Computed values

Crystal & Space group & Method & Remark & Energy of mixing from Na2ZrSe3 and Li2ZrSe3 in the C2/m structure [meV/atom] \\
\hline
ordered Na₀.₅Li₁.₅ZrSe₃ & C2 & HSE06 & doubtful: it includes the strain energy of another functional's geometry & 8.078 \\